Computed values

DFT-PBEsol predicts that the point defect S_Br in Fr₂LaAgBr₆ [Fm3̄m, cubic] (substitution level 1/18) (remark: doubtful: the cell isn't fully relaxed) has a net spin moment of the cell of 0.805 μB and a largest spin moment on one atom of 0.206 μB.
DFT-r2SCAN predicts that the point defect Cl_Se (next to 2 Mn) in CsGdMnSe₃ [Cmcm, orthorhombic] (substitution level 1/18) (remark: not the ground state) has a net spin moment of the cell of 71 μB and a largest spin moment on one atom of 7.047 μB.
r²SCAN+rVV10 predicts that the point defect Se_Br (site 1 of 2) in Sc₇CoBr₁₂ [R3̄, rhombohedral] (4.17% Se doping) has a net spin moment of the cell of 1 μB and a largest spin moment on one atom of 0.257 μB.
LDA+U predicts that the neutral point defect V_W in Ba₃WO₅Cl₂ [P2₁/m, monoclinic] (simulation box of 44 atoms) has a net spin moment of the cell of 2 μB and a largest spin moment on one atom of 0.489 μB.
DFT-PBEsol predicts that the point defect Mn_Ni in WNiAl₂ [Fm3̄m, cubic] (25% Mn doping) (remark: doubtful) has a net spin moment of the cell of 3.62 μB.
DFT-r2SCAN predicts that Ga substituting for W in SrWO4 [C2/c] (1 in 4) has a net spin moment of the cell of 3 μB and a largest spin moment on one atom of 0.706 μB.
DFT-r2SCAN predicts that the neutral point defect Hᵢ in AgBiW₂O₈ [I4̄, tetragonal] (simulation box of 24 atoms) has a net spin moment of the cell of 1 μB.
DFT (LDA) predicts that the point defect Rh_Zn in wurtzite ZnS [P6₃mc, hexagonal] (substitution level 1/18) has a net spin moment of the cell of 3 μB and a largest spin moment on one atom of 1.781 μB.
rev-vdW-DF2 predicts that the point defect C_N (site 2 of 4) in In₂AlN₃ [R3, rhombohedral] (substitution level 1/24) has a net spin moment of the cell of 1 μB and a largest spin moment on one atom of 0.211 μB.
DFT-HSE06 predicts that the point defect Mo_Ni in NiAl₂O₄ spinel (substitution level 1/4) has a net spin moment of the cell of 6.011 μB and a largest spin moment on one atom of 1.663 μB.
DFT-r2SCAN gives the point defect Nb_Mg in Mg₂Si [Fm3̄m, cubic] (2.5% Nb doping) (remark: doubtful: the moment doesn't fit the electron count, so bands are partly filled on this k-mesh) a net spin moment of the cell of 2 μB and a largest spin moment on one atom of 1.049 μB.
DFT-r2SCAN gives the point defect Mo_Cd in cinnabar-phase CdTe (substitution level 1/12) a net spin moment of the cell of 2 μB and a largest spin moment on one atom of 1.826 μB.